HSE06 hybrid DFT run on Mg3CdTe4 (P-4m2) finished: average volume per atom = 34 Å³ per atom
r²SCAN+U run on Sr₂CuF₆ (Cmce, #64) (remark: the magnetic order is undecided) finished: total magnetic moment per atom = 0.1 Bohr magnetons per atom
r2SCAN meta-GGA run on Cu₃Ni₄ScO₁₂ (Im3̄, #204) finished: total magnetic moment per atom = 0.2 Bohr magnetons per atom
the RPA on formation and cohesion (on r²SCAN's orbitals) run on ScMn₂Al₅ (I4/mmm, #139) (remark: from α-Mn) finished: random-phase-approximation (RPA) formation energy = -0.36 eV per atom
r2SCAN meta-GGA run on MoMn₂B₄ (Immm, #71) finished: shear modulus G = 205 GPa, modulus of elasticity = 488 GPa
r2SCAN meta-GGA run on Ba2HfO4 (I4/mmm) finished: E_form = -3.4 eV per atom
r2SCAN meta-GGA run on NaYO2 (R-3m) finished: total magnetic moment per atom = 0.0 Bohr magnetons per atom
r2SCAN meta-GGA run on CaAl2Si2-type BaMg₂As₂ (P3̄m1, #164) finished: theoretical density = 4.13 g/cm^3, energy relative to competing phases = -123 meV/atom, cohesive energy per atom = 3.39 eV per atom
r2SCAN meta-GGA run on FeAl (P4/mmm, #123) finished: volume magnetization μ_0M = 0.00 T, magnitude of the spin polarisation P at the Fermi energy = 0.00 %
r2SCAN meta-GGA run on CsHSeO₄ (P2₁/c, #14) finished: E_form = -1.2 eV per atom
r2SCAN meta-GGA run on FeNi₄Zn₃ (P4/mmm, #123) finished: incompressibility = 173 GPa
r2SCAN meta-GGA run on InAl₂As₃ (Cc, #9) finished: incompressibility = 69 GPa